Simulation summary

We ran r2SCAN+rVV10//rev-vdW-DF2 on the reaction AlI3* → AlI2* + I* on Al-terminated γ-TiAl(110) precovered with 8.8 CH3 per nm² (supercell area of 1.37 nm²) (remark: the same calculation in rev-vdW-DF2 missed its lab check on clean surfaces' barriers; the surface itself rearranges; an adsorbed state may be short-lived; it may split as it lands; the layer has a lower arrangement that the search missed; the barrier may be too high, as the path starts above the reactants' lowest state; the saddle has no imaginary mode on a rigid slab; the search may have missed a lower arrangement of the layer; may include a further rebuilding of the surface; the layer is metastable; the slab's lower magnetic state isn't used) and found that its forward barrier E_a,fwd, referenced to the adsorbed reactant is 0.56 eV.
We ran DFT (PBEsol) on the band of the antisymmetric Si-C stretch of CH3 bonded to Si (mixed with the rock of CH3 bonded to Si; skeletal bend at Si bonded to two C, N and O; one mode per cell) at the reacting site after the step O-H* + SiMe3(NEt2) → O-SiMe2(NEt2)* + CH4 on amorphous SiO2 slab bearing 4.1 OH per square nanometer of surface (1.5 nm² surface cell) (remark: not checked against measurements; one small patch, and a learned potential made the glass; the product may have lower forms; rough, from few k-points) and found that its absolute IR intensity A per cell (E ∥ surface, both directions summed) is 170 km/mol.
When cerium-doped Hf0.5Zr0.5O2 in the polar Pca2_1 phase, Ce on 12.5% of cation sites (film orientation (001), biaxial strain -2%, one Hf14Zr14Ce4O64 SQS, switching path: uniform, polar ↔ spacer layer swap) is calculated with r2SCAN+rVV10, the mean anion displacement relative to the cations is 0.556 Å and the average effective charge carried by an anion during switching is -2.02 e.
We ran DD-PBE0 on HSE06 geometries on C incorporated on the O sublattice (CO) in cassiterite (tin dioxide) (charge +3, spin 1/2, about C1 symmetry, nucleus: Sn with 6 O at 1.98 to 2.29 Å, 3.16 Å from the atom with the most spin) (remark: this charge is never the stable one; a lower, rearranged state exists; the isotropic part lacks core polarization) and found that its ¹¹⁹Sn isotropic hyperfine parameter is -108 MHz and its anisotropic ¹¹⁹Sn hyperfine coupling constant b (A∥ = a + 2b) is -6.77 MHz.
When the reaction Mo((CH3)3CNH)((CH3)3CN)N* + H* → Mo((CH3)3CN)N* + (CH3)3CNH2* on Mo/N-terminated β-Mo2N(001) is calculated with harmonic transition-state theory on RPBE//rev-vdW-DF2 (remark: the program warned about an electronic state; the barrier may be far too high, as the path may not begin at the reactant's lowest pose; only an estimate, as no saddle converged), the log10 of the site-normalized backward rate constant in s⁻¹ at unit coverages, 300 °C is 5.9.
When a Zn atom (with a share of the trapped electrons; neighbours O at 2.00, 2.04 and 2.09 Å; nearest metal Zn at 2.60 Å; 4.53 Å from the defect) at interstitial H (charge -1; as a hydroxyl; nearest metals Zn at 2.5 Å, Zn at 2.5 Å, Zn at 2.5 Å, Zn at 2.6 Å and Zn at 3.1 Å) in amorphous In-Zn oxide (In:Zn = 1:5) is calculated with DFT (r2SCAN) (remark: such values missed their lab check; a learned potential made the glass; it may ionize in a larger cell; metals trap two of the electrons, and in HSE06 such forms are almost never as stable as charge +1), the zinc-67 quadrupolar coupling C_Q is -11.6 MHz and the asymmetry parameter η of the electric field gradient tensor is 0.47.
We ran hybrid DFT (HSE06) on N(i) migration in ZB indium phosphide (path: the lowest for long-range travel, charge +1) (remark: a change of spin could lower the barrier; a rival form or path lies close; the same calculation in r2SCAN missed its lab check) and found that its migration volume ΔV_m = ∂E_m/∂P is -2.1 Å3, its strain derivative of the migration barrier for biaxial strain in the (001) plane (tensile positive), minimum over orientations is -48 meV/%, its maximum ∂E_m/∂ε_biax over orientations, (001) plane, tensile strain positive is 122 meV/%, its minimum strain derivative of the migration barrier over orientations, uniaxial stress along [110] (tensile strain positive) is -24 meV/% and its largest (most positive) strain coefficient of the migration energy among orientations, under uniaxial tension along [110] is 78 meV/%.
When the reactant complex of the gas-phase silylation Mo(N(CH3)2)4 + SiH2Cl2 → Mo(N(CH3)2)3(SiHCl2) + HN(CH3)2 (spin singlet) is calculated with PW6B95-D3(BJ)//ωB97X-D3(BJ) (remark: not checked against measurements), the enthalpy minus the summed enthalpies of the isolated reactants, all at 298 K is -29.4 kJ mol⁻¹.
We ran DFT (r2SCAN) on an O atom (bonded to 1 In, 2 Ga and 1 Zn; 2.83 Å from the defect) at an O vacancy holding one H (charge -1; as H on metal; the missing O was bonded to 1 In and 2 Zn; nearest metals Zn at 1.6 Å, Zn at 1.8 Å, In at 1.8 Å, In at 2.8 Å and Zn at 2.8 Å) in amorphous In-Ga-Zn oxide (In:Ga:Zn = 1:1:4) (remark: not checked against measurements; a learned potential made the glass; metals trap two of the electrons, and in HSE06 such forms are almost never as stable as charge +1; without the cell's charged background, about 0.2 eV higher per unit of positive charge; with the core hole its sign may differ) and found that its ΔE_B(O 1s, initial state) with respect to the pristine-film O average is 0.32 eV and its ΔE_B(O 1s, initial state) with respect to the same site in the defect-free cell is 0.06 eV.
When an N atom (bonded to 2 H and C, and to Mo of the surface) of intact adsorbed tBuNH2 on bare (110)-oriented molybdenum surface (surface coverage 0.89 nm⁻²) is calculated with PBEsol ΔSCF on r2SCAN+rVV10 geometries (remark: not checked against measurements), the core-level N 1s binding-energy shift (relative to N bonded to 2 H and C in gaseous tBuNH2, after adding the adsorbate-free surface's work function) is -0.13 eV.
When the reaction Hf(CH3O)(CH3)* → Hf(CH3)* + CH3O* on Hf/N-terminated HfN(100) is calculated with rev-vdW-DF2 (remark: this method missed its lab check), the forward barrier E_a,fwd, referenced to the adsorbed reactant is 1.66 eV.
We ran RPBE on the O-vacancy pair (O(i)–V(Al)) in tantalum trialuminide (space group #139) (D0_22 phase, vacant Al 4d site) (remark: not checked against measurements) and found that its formation energy relative to the most stable O site in the extreme Al-rich limit, where a native defect has zero formation energy is 3.11 eV, its formation energy relative to the most stable O site in the extreme Ta-rich limit, where a native defect has zero formation energy is 0.55 eV and its formation energy relative to the most stable O site, at the midpoint of the chemical potential range is 1.77 eV.
We ran r2SCAN on r2SCAN+rVV10 geometries on the reaction B-O + CH3OH → B-OCH3 + H-O of one molecule with one B-O bond in BPSG oxide with atomic ratios B/Si = 3/14 and P/Si = 2/14 (simulation cell Si28B6P4O75) (B–O scission at a site chosen as representative, 1.36 Å bond, target B bound to 3 O, leaving-group O shared by 1 B and 1 Si with a bridging angle of 124°) (remark: not checked against measurements; the glass is a bond-switching model) and found that its insertion energy of the intact molecule from the gas phase to a site beside the bond in the empty glass is -0.32 eV.
When the reaction Si2H6* + F* → SiH3SiH2* + HF* on Si-terminated Mo3Si(110) precovered with 14.8 F per nm² (supercell area of 1.35 nm²) is calculated with harmonic transition-state theory on RPBE//rev-vdW-DF2 (remark: the surface itself rearranges; the layer rearranges into a lower form than its reference; it may split as it lands; the layer has a lower arrangement that the search missed; the barrier may be too high, as the path starts above the reactants' lowest state; the layer rearranges into a higher form than its reference, and a lower one may exist; may include a further rebuilding of the surface), the log10 of the forward reaction rate per site in s⁻¹ at unit coverages and 200 °C is -18.7, the log10 of the forward reaction rate per site in s⁻¹ at unit coverages and 300 °C is -13.5 and the log10 of the forward reaction rate per site in s⁻¹ at unit coverages and 400 °C is -9.9.
We ran transition-state theory with Eckart tunneling on PBE0-D3(BJ)//ωB97X-D3(BJ) on the gas-phase oxygen transfer Mo(EtCp)2 + N2O → MoO(EtCp)2 + N2 (remark: the same calculation in ωB97M-V missed its lab check on rates; in ωB97M-V at 300 °C it's limited by collisions, so only an upper bound; needs a change of spin, so may be far slower; another path, which needs no crossing of spins, may set the rate; overstated, as the saddle lies below the reactants; a far lower saddle may exist) and found that its log10 of the high-pressure rate constant k_∞ (cm³ molecule⁻¹ s⁻¹) on the singlet potential energy surface at T = 100 °C is -9.5, its log10 of the high-pressure rate constant k_∞ (cm³ molecule⁻¹ s⁻¹) on the singlet potential energy surface at T = 200 °C is -9.6, its log10 of the high-pressure rate constant k_∞ (cm³ molecule⁻¹ s⁻¹) on the singlet potential energy surface at T = 300 °C is -10.1 and its log10 of the high-pressure rate constant k_∞ (cm³ molecule⁻¹ s⁻¹) on the singlet potential energy surface at T = 400 °C is -10.7.
When Si on Hf's site next to a vacancy of O in monoclinic HfO2 (space group P21/c) (on the O site with 3 Hf neighbours at a mean 2.08 Å, net spin 0 μB at charge -2 and 1 μB at charge -3, in a metastable form at charge -2) is calculated with hybrid DFT (HSE06) (remark: it has rearranged away from the named sites; one charge is never the lowest (negative U); from an extrapolated curve; such barriers missed their lab check, and real ones can be far lower), the Marcus electron-capture barrier, q = -2 is 0.07 eV.
When an ordered monolayer of the thiol C8H18S (R-SH → RS* + ½ H2, R = octyl) on bare (110)-oriented niobium surface (surface density 4.34 molecules per nm², 1 in each cell) is calculated with r2SCAN+rVV10 on rev-vdW-DF2 geometries (remark: not checked against measurements), the reaction energy per molecule relative to the uncoated surface and gas-phase molecules (negative = favorable) is -3.59 eV and the work function of the unfunctionalized surface is 4.68 eV.
When the gas-phase proton-transfer reaction SiH3N(CH3)2 + PH3 → PH2SiH3 + HN(CH3)2 is calculated with ωB97X-D3(BJ), the ΔS‡ (298 K, 1 bar, singlet path, vs. separated reactants) is -151.5 J/(mol K) and the ZPE contribution to ΔH‡ relative to the separated reactants on the singlet surface is 6.0 kJ mol⁻¹.
When the reaction Ni(tmeda)(C2H5)Cl* → Ni(tmeda)Cl* + C2H5* on Al-terminated NiAl(100) (tmeda: tetramethylethylenediamine) is calculated with rev-vdW-DF2 (remark: this method missed its lab check; a bond is so stretched that an adsorbate may be little more than its pieces; a pose with a barely broken bond is lower; no saddle, as the path falls straight to the products), the energy of the highest point on the proposed path relative to the adsorbed reactant is 0.01 eV.
When a Ga atom (bonded to 5 O at 1.87 to 2.05 Å) in a-Ga-Zn-O (cation ratio Ga:Zn = 5:1) (defect-free quenched configuration #3) is calculated with HSE06 on r2SCAN geometries (remark: such values missed their lab check; a learned potential made the glass), the quadrupole interaction constant C_Q of the ⁷¹Ga nucleus is 23.4 MHz.
When an O atom (bonded to 1 H at 0.96 Å, 1 Ga at 1.85 Å and 1 In at 2.34 Å; bonded to the added H; 3.4 Å into the amorphous InGa3Zn2O8 from the interface) at C on O's site with added H (charge +7; 2.9 Å into the amorphous InGa3Zn2O8 from the interface) in a stack of amorphous InGa3Zn2O8 capped with amorphous HfO2 is calculated with r2SCAN ΔSCF on HSE06 geometries (remark: atoms' shifts narrowly missed their lab check; one small model of the interface; includes a wider rearrangement of the stack; an unsure alignment; atoms move off their sites), the E_B(O 1s, with defect) − E_B(O 1s, same atom without defect) is 2.68 eV.
We ran DD-r2SCAN on As incorporated on the O sublattice (AsO) in α-aluminum oxide (M_tot = 1 μ_B at q = +2, M_tot = 0 μ_B at q = +1) (remark: one charge is never the lowest (negative U); such values missed their lab check) and found that its full width at half maximum of the emission band at 0 K for electron capture at charge +2 is 0.72 eV and its free-to-bound emission linewidth at 0 K (hole capture in charge state +1) is 0.66 eV.
When the reaction Pt(MeCp)Me3 → Pt(MeCp)Me2* + Me* (dissociative adsorption) on bare Rh(111) facet (0.99 nm² supercell) is calculated with r2SCAN+rVV10 (remark: r2SCAN+rVV10's magnetism here may be an artefact), the Bader atomic charge Q(Rh) of the reacting atom in the transition-state structure is 0.03 e, the Bader atomic charge Q(Pt) of the reacting atom in the transition-state structure is 0.49 e and the Bader atomic charge Q(C) of the reacting atom in the transition-state structure is -0.35 e.
We ran PBEsol on rescaled r2SCAN geometries on a freestanding 1.13-nm-thick (101)-oriented thin film of titanium trialuminide (space group #139) (tI8 D0₂₂ lattice, 13-layer slab cut 0.87 Å above the next Al layer, Al termination top and bottom, at 300 K, current parallel to [1-1-1]) (remark: not checked against measurements) and found that its ballistic electrical conductance per unit width with a rigid -0.2 eV shift of the Fermi level is 7.23 G₀/nm, its ballistic electrical conductance per unit width with a rigid -0.1 eV shift of the Fermi level is 6.65 G₀/nm, its ballistic electrical conductance per unit width with a rigid +0.1 eV shift of the Fermi level is 4.43 G₀/nm and its ballistic electrical conductance per unit width with a rigid +0.2 eV shift of the Fermi level is 4.08 G₀/nm.
We ran r2SCAN+rVV10 on a slab model of the monoclinic ZrO2 (001) surface (P21/c, free-standing, 6 cation layers) (2×1, bare, 1 Ti for Zr per cell (54 Å²), dopants in the topmost cation layer) (remark: not checked against measurements) and found that its site-averaged titanium effective coordination number is 4.2, its ⟨d_bond⟩ of Ti is 1.874 Å, its mean QTAIM charge of Ti is 2.25 e and its bond-vector change averaged over bonds far from the dopants is 0.00 Å.
When B on Si's site next to Si on Hf's site in HfSiO4 (space group I41/amd) (charge 0, spin 1/2, about C1 symmetry, nucleus: O with 2 Si at 1.67 to 1.86 Å and 1 Hf at 2.24 Å, 2.48 Å from the atom with the most spin) is calculated with r2SCAN on HSE06 geometries (remark: a lower, rearranged state exists; in a test radical the isotropic part was over 25% off the all-electron value), the isotropic hyperfine interaction with the oxygen-17 nucleus is -14.6 MHz and the anisotropic ¹⁷O hyperfine coupling constant b (A∥ = a + 2b) is -7.60 MHz.
When gaseous Ru(CO)2(NH3) (name: amminedicarbonylruthenium) is calculated with binary-encounter-Bethe (BEB) theory on G0W0 levels//ωB97X-D3(BJ) (remark: not checked against measurements), the total electron-impact ionization cross section at the peak is 17.8 Å² and the E(σ_max) for electron-impact ionization is 78 eV.
When an excess Al atom in non-crystalline As2Se3 (averaged over the lowest-energy site in each cell) is calculated with HSE06 on r2SCAN geometries (remark: not checked against measurements; a learned potential made the glass; the guest binds to a flaw of the glass in some cells; a charge between them is left out, as it didn't stay on the guest), the (3+/+) transition level above the valence band is 0.30 eV.
We ran HISS on F on O's site in ZrSiO4 (space group I41/amd) (net spin 1 μB at charge 0 and 0 μB at charge -1, in a metastable form at charge 0) (remark: one charge is never the lowest (negative U); such values missed their lab check) and found that its vertical absorption energy for exciting an electron from the defect at charge -1 to the conduction band is 3.94 eV, its vertical photoluminescence energy for hole capture at charge -1 is 3.47 eV and its vertical photoionization energy for hole emission from charge state 0 is 7.38 eV.
We ran ωB97M-V/C-PCM//B3LYP-D4 on H3O⁺-assisted hydrolysis of Si(OH)2F–OSi(OH)3 (a cluster mimicking SiO2) at the Si–O bond in water (4 additional explicit water molecules, 1 M etchant, associative mechanism) (remark: this method missed its lab check; probably too high, as the hydronium must stay beside the bond) and found that its reactant-complex free energy at 25 °C, referenced to the free reactants is 16.5 kJ mol⁻¹, its Gibbs free energy of the first transition state (Si-O bond formation) relative to the separated reactants at 25 °C is 49.7 kJ mol⁻¹, its free energy of intermediate 2 (an adduct) with respect to the isolated reactants at 25 °C is 61.1 kJ mol⁻¹, its free energy of the H-transfer transition state TS3 relative to the isolated reactants at 25 °C is 76.1 kJ mol⁻¹, its G_rel of the 3rd intermediate (adduct, T = 25 °C, zero at isolated reactants) is 69.7 kJ mol⁻¹ and its relative Gibbs energy of TS4 (Si-O bond breaking, 25 °C, separated reactants set to zero) is 69.8 kJ mol⁻¹.
We ran r2SCAN ΔSCF on HSE06 geometries on a Si atom (bonded to 1 O at 1.77 Å, 2 Si at 2.42 to 2.43 Å and 1 Hf at 3.08 Å; 1.3 Å from the defect's centre; 0.1 Å into the Si from the interface) at an O vacancy (charge 0; 1.0 Å into the amorphous HfO2 from the interface) in a stack of HfO2 film on the Si(001) substrate (remark: atoms' shifts narrowly missed their lab check; one small model of the interface; the frozen core made Si's shifts 12% too large in test molecules) and found that its E_B(Si 2p, with defect) − E_B(Si 2p, same atom without defect) is -1.04 eV.
When one additional Ga atom in a low-density amorphous SiO2 network (+1 charge state, average over supercells) is calculated with HSE06 on r2SCAN geometries (remark: not checked against measurements; the glass is a bond-switching model), the overall barrier to travel 10 Å from the most stable position is 0.39 eV.